Computed values

Within dielectric-dependent range-separated hybrid r2SCAN, interstitial molybdenum within the layer of free-standing single-layer 2H-MoTe2 (remark: a charge is only barely stable; such values missed their lab check) is found to have a (+2/+1) charge transition level above the VBM of 0.02 eV, a (+2/+1) charge transition level below the CBM of 1.89 eV and an ε(+2/+1) vs. vacuum of -5.38 eV.
Within r2SCAN with HSE06 band edges, interstitial Pt in wurtzite AlN (space group P63mc) (remark: a lower state may be missing; spin-orbit coupling matters here, and is left out; less sure for a partly filled d or f shell; an unsure finite-size correction; the host's gap may be too narrow) is found to have a (+4/+3) charge transition level above the VBM of 0.49 eV, a (+4/+3) charge transition level below the CBM of 5.11 eV, a (+3/+1) charge transition level above the VBM of 1.13 eV and a (+3/+1) charge transition level below the CBM of 4.47 eV.
Mg at the Y position in YAl3N4 (space group Cm) (an ordered alloy) was studied in DD-RSH-CAM (remark: this method missed its lab check), where its (+1/0) charge transition level above the VBM equals 1.07 eV, its (+1/0) charge transition level below the CBM equals 3.20 eV, its (0/-1) charge transition level above the VBM equals 1.44 eV and its (0/-1) charge transition level below the CBM equals 2.83 eV.
Co_W in free-standing monolayer 2H-WS2 was studied in r2SCAN+rVV10 (remark: such values missed their lab check), where its (-1/-2) charge transition level above the VBM equals 2.28 eV, its (-1/-2) charge transition level below the CBM equals -0.31 eV and its ε(-1/-2) vs. vacuum equals -3.67 eV.